DFT results

| Crystal | Case | Method | Remark | Segregation energy, E_seg, with respect to the most stable bulk site in Rh (negative for attraction) [eV] |
|---|---|---|---|---|
| Mo migration along the Σ9 (221)[11̄0] symmetrical tilt grain boundary in fcc Rh | - | RPBE | the same calculation in r2SCAN missed its lab check | -0.15 |
| Br diffusion along the coincidence interface of Rh(111) with Al-terminated α-Al2O3(0001) | matched at 3:1 surface cells, rotated by 30°, Al2O3 strained by -2.2% and -2.2% | DFT (PBEsol) | the same calculation in r2SCAN missed its lab check; an idealized interface; the cell's two interfaces act on each other across the thin layer | -1.43 |